formula  space group  system  functional  mean N–Si distance (defect N to 2 Si neighbours) [angstrom]  F–Si bond length at the defect [angstrom]
alpha-quartz silica  P3_221, #154  N(O)-F(i) pair, defect charge -1, C1 point symmetry  RPBE at r2SCAN's lattice  1.722  1.759